Calculated properties

Task: estimate the PET-OMAD-S (machine-learned potential) result for KAg2Cu3P2 [R-3m].
Answer: C44 18.78 GPa, polycrystalline Poisson's ratio ν (Hill average) 0.228, aggregate compressional wave velocity V_P 3.188 km s⁻¹, polycrystalline shear wave velocity 1.893 km s⁻¹ and Debye characteristic temperature from elastic data 235.5 K

Q: What does PET-OMat-S (machine-learned potential) give for orthorhombic Cu3Ge (+1.5% biaxial strain in the (001) plane, other dimensions held)?
A: The strain energy E_s is 4.466 meV atom⁻¹ and the direction-averaged in-plane stress σ_ip (positive for tension) is 3.567 GPa.

Q: What does DFT-PBEsol give for B2 MnPd [Pm-3m] (+2.4% biaxial strain in the (001) plane) (remark: not the ground state)?
A: The magnetic moment per atom is 2.21 μ_B/atom.

Q: What does HSE06+D3(BJ) give for Cd1 Hg1 S8 Sb4 [C2/m]?
A: The theoretical electronic band gap is 1.40 eV.

Q: What does r²SCAN+rVV10 give for Mo1 Re3 Se2 Te6 [P3m1]?
A: The mass density is 8.895 g/cm3, the ⟨d_NN⟩ is 2.656 Å, the unit-cell parameter a is 3.549 Å, the c is 27.01 Å and the mean distance d_avg of the 6 nearest atoms from the Re site is 2.635 Å.

Q: What does DFT-r2SCAN give for As1 C2 Hf4 Sb1 [P-6m2]?
A: The density of states within about 0.2 eV of the Fermi energy is 0.475 states/eV per atom.

Q: What does DFT-PBEsol give for C1 La1 Rh2 Si2 [I4/mmm] (on the lattice of LaRh2Si2N)?
A: The frequency of the lowest Γ-point optical mode (negative values denote imaginary frequencies) is 103.7 1/cm.

Task: estimate the DFT (LDA) result for Cd2 I1 Sb1 [I-42d].
Answer: mean atomic volume 35.8 A^3/atom

Q: What does DFT-HSE06 give for Al2 B1 Nd1 Os2 [P4/mmm]?
A: The density of states within about 0.2 eV of the Fermi energy is 0.817 states/eV per atom, the spin polarisation of the electronic states near the Fermi level is 61.75 % and the highest spin moment of any atom is 3.363 μB.

Q: What does DFT-HSE06 give for α-MoTe2?
A: The theoretical electronic band gap is 1.13 eV.
Measurements on it find a band gap of 1.0 eV (2H, bulk, indirect).

Q: What does DFT-PBEsol give for As1 B5 N3 P1 [Imm2] (+2.25% shear strain between [001] and [100])?
A: The frequency of the lowest Γ-point optical mode (negative values denote imaginary frequencies) is 164.0 1/cm.

Task: estimate the DFT-r2SCAN result for SrHfO3 [Cmcm] (-1.5% biaxial strain in the (010) plane) (remark: without LO-TO splitting).
Answer: maximum zone-center phonon frequency (no LO-TO splitting) 839 1/cm